- Cd2Zn2SSe3 [No. 38]: PBEsol CBM effective mass 0.08 mₑ